DFT results

Crystal & Space group & Functional & B$_0$ [GPa] \\
\hline
KBaVS$_4$ & Pnma & r2SCAN+rVV10 & 32 \\